Computed values

r²SCAN run on Sc5CBi2Sb (P4/mmm) finished: magnetisation = 0.073 T, spin polarisation at Fermi level = 20 %
r²SCAN run on SC16 GaAs finished: shear modulus = 51.6 GPa, Young's modulus = 124 GPa, Poisson ratio = 0.20, density = 5.70 g/cm³, hydrostatic bulk modulus = 68.2 GPa, universal anisotropy index = 0.00; vs experimental value: GaAs (F-43m): shear modulus = 47 GPa (polycrystal, 298 K), Young's modulus = 117 GPa, density = 5.32 g/cm³ (semi-insulating), bulk modulus = 78 GPa (single crystal, undoped, ultrasound); GaAs (sphalerite, F-43m): Poisson's ratio = 0.29
r²SCAN run on hexagonal ErCuSi (P63/mmc) finished: absorption of a small sphere in water (400 to 700 nm) = 23 μm²/μm³, absorption of a small sphere in water (700 to 1350 nm) = 4.2 μm²/μm³
r²SCAN run on monoclinic K2Tc3S6 (C2/c) finished: shear modulus = 21.0 GPa, Young's modulus = 53.3 GPa, Poisson ratio = 0.27, density = 3.90 g/cm³, hydrostatic bulk modulus = 38.1 GPa, universal anisotropy index = 0.46
r2SCAN+rVV10 run on monoclinic KPb2BiCl8 (P2/m) finished: distance to the next valence band = 0.58 eV
r²SCAN run on orthorhombic Dy2TiO5 (Pnma) finished: hole mass (along b) = 1.4 m_e, hole mass (along c) = 1.4 m_e
r²SCAN run on Cs2Rb3TlCl6 (C2/m) finished: r2SCAN gap without the coupling = 4.65 eV
HSE06 run on rhombohedral La4N3 (R-3m) finished: calculated band gap = 0.00 eV